Simulation summary

At the GGA-PBEsol level, La2PtAl3 (space group R-3m, rhombohedral) (at a pressure of 1 GPa) shows a density of states N(E) averaged over approximately E_F ± 0.2 eV of 0.540 states/eV per atom.
According to r²SCAN, TaNi2 (space group Fd-3m, cubic) has a density of states N(E) averaged over approximately E_F ± 0.2 eV of 1.397 states/eV per atom.
According to GGA-PBEsol, MgSc2Rh (space group P4mm, tetragonal) (at a pressure of 6 GPa) has a density of states N(E) averaged over approximately E_F ± 0.2 eV of 0.851 states/eV per atom, an average Fermi velocity of 1.971 10⁵ m/s, a spin polarisation near the Fermi level of 35.70 % and a max. atomic spin moment m_s of 0.512 μ_B.
According to GGA-PBEsol, Ta3Ir (space group Pm-3n, cubic) (constrained to the Mo3Ir lattice) has a density of states N(E) averaged over approximately E_F ± 0.2 eV of 0.495 states/eV per atom.
According to OFR2, RbCO3 (space group R-3c) (-3.6% biaxial strain in the (11-20) plane) (remark: doubtful: the average over energy may be far from the value at the Fermi level itself, and can even change the other way) has a density of states N(E) averaged over approximately E_F ± 0.2 eV of 1.100 states/eV per atom.
According to r²SCAN, Sr2MnO2F2 (space group I4/mmm, tetragonal) (remark: not the ground state) has a density of states N(E) averaged over approximately E_F ± 0.2 eV of 0.268 states/eV per atom and a spin polarisation near the Fermi level of -82.42 %.
According to r2SCAN-L, Ti3MoC4 (space group R-3m, rhombohedral) has a density of states N(E) averaged over approximately E_F ± 0.2 eV of 0.287 states/eV per atom.
At the HSE06 level, Cu2PtIn (space group I4/mmm, tetragonal) shows a density of states N(E) averaged over approximately E_F ± 0.2 eV of 0.267 states/eV per atom and an average Fermi velocity of 12.79 10⁵ m/s.
According to rVV10, Cu3Au-type Ni3In has a density of states N(E) averaged over approximately E_F ± 0.2 eV of 1.024 states/eV per atom, an average Fermi velocity of 2.287 10⁵ m/s, a spin polarisation near the Fermi level of -51.36 % and a max. atomic spin moment m_s of 0.256 μ_B.
At the LAK level, 2H-niobium(IV) sulfide (applied [1-100]–[0001] shear of +2.25%) shows a density of states N(E) averaged over approximately E_F ± 0.2 eV of 0.893 states/eV per atom.
According to HSE06, MgRh3B (space group Pm-3m, cubic) has a density of states N(E) averaged over approximately E_F ± 0.2 eV of 0.483 states/eV per atom.
According to SCAN, Ti2NiAu (space group P4mm, tetragonal) has a density of states N(E) averaged over approximately E_F ± 0.2 eV of 0.739 states/eV per atom and an average Fermi velocity of 2.930 10⁵ m/s.